* Ni(001)/rutile-structured TiO2(110) interface: r²SCAN+rVV10 (remark: this method failed a lab check: a work of adhesion's change between two substrates) interface separation energy 1.44 J/m^2, W_adh (upper limit 2 × metal surface energy) 1.44 J/m^2, Young contact angle θ_Y 120 degrees; vs observed: Ni on TiO2: work of adhesion = 1.76 J/m² (liquid metal, sessile drop)
* tetragonal CdSnAs2(100) on top of tetragonal Ga2Te5(121): r²SCAN+rVV10 work of separation per unit area 0.51 J/m^2
* cubic Ti3AlC(100) on top of tetragonal TaAs(001): r²SCAN+rVV10 work of separation per unit area 2.67 J/m^2, Φ(Ti3AlC) − Φ(TaAs) 0.07 eV
* tetragonal BaCu2O2(001) on top of rhombohedral NaInSe2(10-14): r²SCAN+rVV10 work of separation per unit area 0.87 J/m^2, interface dipole -0.94 eV
* TaN(10-10) [P-62m] on top of InSe(0001) [P63/mmc]: r²SCAN+rVV10 (remark: this method failed a lab check: work of separation) work of separation per unit area 1.10 J/m^2
* trigonal SiO2(10-10) on top of hexagonal GaN(10-10): r²SCAN+rVV10 work of separation per unit area 1.55 J/m^2, interface dipole 1.48 eV
* cubic Si(111) on top of orthorhombic Ag3PSe4(010): r²SCAN+rVV10 work of separation per unit area 1.42 J/m^2, interface dipole -0.29 eV
* monoclinic TaSe3(001) on top of cubic Y3Al5O12(110): r²SCAN+rVV10 (remark: this method failed a lab check: work of separation) work of separation per unit area 0.60 J/m^2
* Pd(001)/AlPO4(10−12) interface: r²SCAN+rVV10 (remark: this method failed a lab check: a work of adhesion's change between two substrates) interface separation energy 0.73 J/m^2, W_adh (upper limit 2 × metal surface energy) 0.73 J/m^2, Young contact angle θ_Y 131 degrees
* cubic Cu3TaSe4(110) on top of cubic InP(110): r²SCAN+rVV10 work of separation per unit area 0.68 J/m^2, interface dipole 1.63 eV
* hexagonal LiPd(10-10) on top of tetragonal TiAlN2(001) [rock salt (100)]: r²SCAN+rVV10 (remark: the work of separation and contact potential missed their lab checks) work of separation per unit area 2.09 J/m^2, Φ(LiPd) − Φ(TiAlN2) 1.52 eV
* hexagonal Pd2Si(10-10) on top of cubic K2O(110): r²SCAN+rVV10 (remark: this method failed a lab check: work of separation) work of separation per unit area 1.17 J/m^2
* cubic ScPt3(110) on top of tetragonal TaP(001): r²SCAN+rVV10 (remark: the work of separation and contact potential missed their lab checks) work of separation per unit area 3.34 J/m^2, Φ(ScPt3) − Φ(TaP) 0.41 eV
* cubic Cu3VS4(110) on top of cubic Gd2O3(110): r²SCAN+rVV10 work of separation per unit area 0.93 J/m^2, interface dipole 3.25 eV
* Fdd2 Sr3P4(100) on P4/nmm ThOTe(001): r²SCAN+rVV10 work of separation per unit area 0.31 J/m^2
* cubic Cu3VS4(110) on top of rhombohedral MgPdF6(01-12): r²SCAN+rVV10 work of separation per unit area 0.54 J/m^2, interface dipole -0.82 eV
* tetragonal HgI2(001) on top of SiO2(001) [I-42d]: r²SCAN+rVV10 work of separation per unit area 0.14 J/m^2, smallest cross-interface atomic separation 3.26 Å, interface dipole 0.03 eV
* Ir(111) on Si3N4(10−10) (α-silicon nitride structure): r²SCAN+rVV10 (remark: this method failed its lab check) interface separation energy 2.21 J/m^2, W_adh (upper limit 2 × metal surface energy) 2.21 J/m^2, Young contact angle θ_Y 104 degrees
* cubic NbN(100) on top of cubic In2O3(100): r²SCAN+rVV10 (remark: this method failed a lab check: work of separation) work of separation per unit area 1.54 J/m^2
* tetragonal CdAs2(110) on top of tetragonal CuBSe2(110): r²SCAN+rVV10 work of separation per unit area 0.37 J/m^2
* Fd-3m LaMg2(111) on 6H SiC(0001)B: r²SCAN+rVV10 (remark: this method failed a lab check: work of separation) work of separation per unit area 3.10 J/m^2
* hexagonal WN(10-12) on top of tetragonal HfSiS(001): r²SCAN+rVV10 (remark: the work of separation and contact potential missed their lab checks) work of separation per unit area 1.44 J/m^2, Φ(WN) − Φ(HfSiS) -0.09 eV
* tetragonal TaAs(001) on top of tetragonal TeO2(100): r²SCAN+rVV10 (remark: this method failed a lab check: work of separation) work of separation per unit area 2.36 J/m^2
* hexagonal ZrB2(10-11) on top of cubic CoSb3(110): r²SCAN+rVV10 (remark: this method failed a lab check: work of separation) work of separation per unit area 1.98 J/m^2
* orthorhombic Cu3Sn(001) on top of tetragonal NbP(001): r²SCAN+rVV10 (remark: the work of separation and contact potential missed their lab checks) work of separation per unit area 1.63 J/m^2, Φ(Cu3Sn) − Φ(NbP) 0.06 eV
* tetragonal FeF2(110) on top of trigonal SiO2(01-11): r²SCAN+rVV10 work of separation per unit area 1.30 J/m^2, interface dipole 0.19 eV
* orthorhombic Pt2Ge3(100) on top of hexagonal CdS(10-10): r²SCAN+rVV10 (remark: this method failed a lab check: work of separation) work of separation per unit area 0.87 J/m^2
* P3221 SiO2(01-11) on P-4m2 InGaAs2(100) [zincblende (110)]: r²SCAN+rVV10 work of separation per unit area 0.50 J/m^2, interface dipole 0.31 eV
* cubic VRh3(100) on top of cubic InP(100): r²SCAN+rVV10 (remark: this method failed a lab check: work of separation) work of separation per unit area 3.36 J/m^2
* Nb(110)/Mo2C(101) interface: r²SCAN+rVV10 (remark: this method failed its lab check) interface separation energy 4.42 J/m^2, W_adh (upper limit 2 × metal surface energy) 4.42 J/m^2, Young contact angle θ_Y 38 degrees
* hexagonal Pd2Si(10-10) on top of cubic AlAs(110): r²SCAN+rVV10 (remark: this method failed a lab check: work of separation) work of separation per unit area 1.57 J/m^2
* orthorhombic YSi(001) on top of cubic Sc4C3(110): r²SCAN+rVV10 (remark: this method failed a lab check: work of separation) work of separation per unit area 1.75 J/m^2